DFT results

Formula; Symmetry; Theory; Result
Sc₂RhPtIn₄; Amm2; r2SCAN; resistivity–mean free path product along the worst axis 17.0 ×10⁻¹⁶ Ω m²
YScAu2; P4/mmm; r2SCAN; resistivity–mean free path product along the worst axis 17.3 ×10⁻¹⁶ Ω m²
Sr₃Pd₂Ag₇; R3̄m; r2SCAN; resistivity–mean free path product along the worst axis 17.1 ×10⁻¹⁶ Ω m²
ScTa₂NbC₄; P2/m; r2SCAN; resistivity–mean free path product along the worst axis 13.5 ×10⁻¹⁶ Ω m²
Ti₅Sn₃P; P6₃/mcm; r2SCAN; resistivity–mean free path product along the worst axis 30.0 ×10⁻¹⁶ Ω m²
La₃RhPd; P1̄; r2SCAN; resistivity–mean free path product along the worst axis 30.1 ×10⁻¹⁶ Ω m²
W₄Pt₅Cu; P4/mmm; r2SCAN; resistivity–mean free path product along the worst axis 23.1 ×10⁻¹⁶ Ω m²
Ba₈PtAs₂; C2/m; r2SCAN; "resistivity–mean free path product along the worst axis 99.4 ×10⁻¹⁶ Ω m²; transport spin polarization 28 %"
Yb₃Pd₄Ge₄; Immm; r2SCAN; "resistivity–mean free path product along the worst axis 32.0 ×10⁻¹⁶ Ω m²; transport spin polarization 41 %"
TiTaNb₂; P4/mmm; r2SCAN; resistivity–mean free path product along the worst axis 6.72 ×10⁻¹⁶ Ω m²
ScCuIn₅; P4/mmm; r2SCAN; resistivity–mean free path product along the worst axis 14.4 ×10⁻¹⁶ Ω m²
Y₂MgPd₃Al₄; P4̄m2; r2SCAN; resistivity–mean free path product along the worst axis 33.0 ×10⁻¹⁶ Ω m²
ZnNiRhO4; Imma; r2SCAN+U; "resistivity–mean free path product along the worst axis 42.4 ×10⁻¹⁶ Ω m²; transport spin polarization 100 %"
HfTiIr₆; P4/mmm; r2SCAN; resistivity–mean free path product along the worst axis 9.18 ×10⁻¹⁶ Ω m²
Y₂Cu₂Sb; P4/mbm; r2SCAN; resistivity–mean free path product along the worst axis 32.5 ×10⁻¹⁶ Ω m²
Sc4C2BiS; P-6m2; r2SCAN; resistivity–mean free path product along the worst axis 156 ×10⁻¹⁶ Ω m²
CrV₂Se₆; C2/m; r2SCAN+rVV10; resistivity–mean free path product along the worst axis 699 ×10⁻¹⁶ Ω m²
LaCu₂Zn₄; I4/mmm; r2SCAN; resistivity–mean free path product along the worst axis 16.5 ×10⁻¹⁶ Ω m²
Cu₆Au₂Ge; P2/m; r2SCAN; resistivity–mean free path product along the worst axis 15.3 ×10⁻¹⁶ Ω m²
Y2Ni4GaSi3; P-4m2; r2SCAN; resistivity–mean free path product along the worst axis 21.5 ×10⁻¹⁶ Ω m²
In₈Sn; I4/mmm; r2SCAN; resistivity–mean free path product along the worst axis 9.73 ×10⁻¹⁶ Ω m²
Sc₂Ni₃Ge; R3̄m; r2SCAN; resistivity–mean free path product along the worst axis 16.3 ×10⁻¹⁶ Ω m²
IrGa5; I4/mcm; r2SCAN; resistivity–mean free path product along the worst axis 22.9 ×10⁻¹⁶ Ω m²
LaAuAl₆; P4/mmm; r2SCAN; resistivity–mean free path product along the worst axis 30.9 ×10⁻¹⁶ Ω m²